Computed values

compound	functional	remark	result
YSi2 (10-10) (P6/mmm)/Ag2SO4 (011) (Fddd)	r2SCAN+rVV10	-	shortest distance across 2.09 Å; interface dipole -0.835 eV
monolayer WS2 on Cd(0001)	r2SCAN+rVV10	-	unrelaxed work of separation 0.451 J/m²; spacing 3.22 Å; work function of the contact 3.83 eV; change of vacuum level on adding the sheet 0.336 eV
Sn-doped Cu at 400 K	r2SCAN	-	free energy of segregation to grain boundaries -0.634 eV; segregation energy at the deepest site -1.01 eV; volume added per dissolved atom 10.6 Å³
Mo3Si/InGaP2 (001) stack	r2SCAN	-	interface energy 0.785 J/m²
Fm-3m Ag(111) on P63/mmc BaNiO3(10-10)	r2SCAN+rVV10	-	shortest distance across 2.38 Å; interface dipole 2.03 eV
P (010) (Cmce) on top of Rb2PtC2 (10-10) (P-3m1)	r2SCAN+rVV10 with HSE06 band edges	-	valence offset (film less substrate) 0.00887 eV; conduction offset (film less substrate) -1.09 eV
ZrS2 (0001) (P-3m1)/OsAl2 (001) (I4/mmm)	r2SCAN+rVV10	-	work of separation 1.58 J/m²; shortest distance across 2.33 Å; interface dipole 2.12 eV
Ba4As2O (001) (I4/mmm) on top of InGaP2 (001) (P-4m2) [zincblende (100)]	r2SCAN+rVV10 with HSE06 band edges	-	valence offset (film less substrate) 0.789 eV; conduction offset (film less substrate) 0.141 eV
Ag (110) (Fm-3m)/GeO2 (110) (P4_2/mnm), coincidence cell 2	r2SCAN+rVV10	-	shortest distance across 2.23 Å; interface dipole -1.51 eV
Ta2B (101) (I4/mcm)/Bi2Se3 (0001) (R-3m)	r2SCAN+rVV10	-	shortest distance across 2.50 Å; interface dipole -1.56 eV
Eu/Ga2AsP (110) stack	r2SCAN with HSE06 band edges	this method failed a lab check: a barrier's change between two contacts on one III–V crystal; this method failed a lab check: a barrier's change between two nitrides or other such compounds on Si or Ge	electron barrier 0.934 eV; hole barrier 0.873 eV
interface of GaAs with GaAsP (P fraction 0.3125), pseudomorphic on GaAs(001)	HSE06 + SOC	-	electron barrier from the first layer into the second 0.163 eV; hole barrier from the first layer into the second 0.0825 eV; computed first layer's gap 1.30 eV; computed second layer's gap 1.55 eV